Computed values

Calculations on Pt3ZrTeSe7 in P3m1 (under uniaxial strain of +1.5% in the [11-20] direction) with r²SCAN+D3(BJ) yield a lattice constant a of 3.780 Å, a lattice constant c of 21.91 Å, a density of 8.238 g/cm³, a mean distance to the nearest neighbour of 2.575 Å, a shortest distance from Se to its first shell of neighbours of 2.516 Å and a longest distance from Se to its first shell of neighbours of 2.702 Å.
With DFT (r2SCAN), we obtain for Hf3Zr2N4 in C2/m (at 5 GPa) a lattice constant a of 10.52 Å, a lattice constant b of 3.178 Å, a lattice constant c of 7.868 Å, a density of 11.18 g/cm³, a mean distance to the nearest neighbour of 2.214 Å and a shortest distance from Hf to its first shell of neighbours of 2.198 Å.
Calculations on Ru2Ir3Co in Amm2 (-2% uniaxial strain along [100]) with DFT (PBEsol) yield a lattice constant a of 4.173 Å, a lattice constant b of 2.709 Å, a lattice constant c of 13.96 Å, a density of 17.63 g/cm³, a mean distance to the nearest neighbour of 2.584 Å and a shortest distance from Ir to its first shell of neighbours of 2.545 Å.
Calculations on Te2SeSO8 in Cm (+0.5% uniaxial strain along [010]) with DFT (r2SCAN) yield a lattice constant a of 13.02 Å, a lattice constant b of 6.694 Å, a lattice constant c of 4.429 Å, a density of 4.476 g/cm³, a mean distance to the nearest neighbour of 1.718 Å and a shortest distance from O to its first shell of neighbours of 1.517 Å.
With DFT (PBEsol), we obtain for Co4RhNiAl6 in Imm2 (under uniaxial strain of +0.5% in the [001] direction) a lattice constant a of 4.050 Å, a lattice constant b of 5.689 Å, a lattice constant c of 12.21 Å, a density of 6.602 g/cm³, a mean distance to the nearest neighbour of 2.453 Å and a shortest distance from Rh to its first shell of neighbours of 2.501 Å.
With hybrid DFT (HSE06), we obtain for ZnAc2O4 in I4/mmm (ε_biax = -0.5% in the (001) plane) a lattice constant a of 3.940 Å, a lattice constant c of 13.28 Å, a density of 9.395 g/cm³, a mean distance to the nearest neighbour of 2.224 Å, a shortest distance from O to its first shell of neighbours of 1.970 Å and a longest distance from O to its first shell of neighbours of 2.459 Å.
Calculations on CuSn3O4 in P4mm (ε_biax = -1% in the (001) plane) with r²SCAN+rVV10 yield a lattice constant a of 3.760 Å, a lattice constant c of 18.15 Å, a density of 6.262 g/cm³, a mean distance to the nearest neighbour of 2.100 Å, a shortest distance from Cu to its first shell of neighbours of 1.915 Å and a longest distance from Cu to its first shell of neighbours of 1.926 Å.
Calculations on CoV in Pm-3m with DFT (r2SCAN) yield a lattice constant a of 2.889 Å, a density of 7.567 g/cm³ and a mean distance to the nearest neighbour of 2.502 Å.
Calculations on ZnAl2O4 spinel in Fd-3m with hybrid DFT (HSE06) yield a lattice constant a of 8.089 Å, a density of 4.601 g/cm³, a mean distance to the nearest neighbour of 1.919 Å, a shortest distance from Al to its first shell of neighbours of 1.913 Å and a longest distance from Al to its first shell of neighbours of 1.913 Å. In experiments on ZnAl2O4 (Fd-3m), a = 8.086 Å (spinel, X-ray diffraction) and the density is 4.58 g/cm³ (spinel).
Calculations on Sr4GaSi3 in Pmm2 with DFT (r2SCAN) yield a lattice constant a of 4.147 Å, a lattice constant b of 4.791 Å, a lattice constant c of 11.51 Å, a density of 3.664 g/cm³ and a mean distance to the nearest neighbour of 2.908 Å.
With DFT (r2SCAN), we obtain for Si2CSn in Pmm2 (under an applied pressure of 1.5 GPa) (remark: doubtful) a lattice constant a of 4.038 Å, a lattice constant c of 7.343 Å, a shortest distance from C to its first shell of neighbours of 1.932 Å and a change in volume of -3.501 %.
Calculations on Ge3Si2C in P3m1 (under uniaxial strain of -1.5% in the [0001] direction) with DFT (r2SCAN) yield a lattice constant a of 3.702 Å, a lattice constant c of 18.21 Å, a density of 4.395 g/cm³, a mean distance to the nearest neighbour of 2.181 Å, a shortest distance from Ge to its first shell of neighbours of 2.007 Å and a longest distance from Ge to its first shell of neighbours of 2.427 Å.